cubic TaAg3Se4 [P-43m]
functional: DFT-r2SCAN
powder d: 2.56 pm/V
largest d with pump and harmonic polarised alike: 3.50 pm/V
refractive index: 2.274
Miller ratio: 0.035 pm/V